r²SCAN+rVV10 run on monoclinic Sb3Te2S8 (space group No. 12) finished: mass per unit volume = 4.22 g cm⁻³
r²SCAN+U run on monoclinic Ra3Y2Cu2PtO10 (space group No. 12) finished: mass per unit volume = 8.26 g cm⁻³, ΔE_f with SOC = -2.426 eV per atom
DFT-r2SCAN run on NiPd4Zn (space group P4/mmm) finished: mass per unit volume = 10.9 g cm⁻³
DFT-r2SCAN run on monoclinic BaScBSe4 (space group No. 11) finished: mass per unit volume = 4.97 g cm⁻³